First-principles data

At the r2SCAN meta-GGA level, P on B's site in BN (space group F-43m) (charge +1, 1 unpaired electron) shows a P displacement from the ideal lattice site of 0.20 Å.